Calculated properties

CF$_{7}$N (Cm)
functional: r²SCAN
theoretical E$_{g}$: 7.74 eV